According to rev-vdW-DF2, V2Mo2Se3Te5 (space group P3m1) has a magnetic moment of 0.1 μB per atom.